Simulation summary

1. ScSe, (110) film, about 12 Å thick, with S for the outermost Se: PBE work function 2.9 eV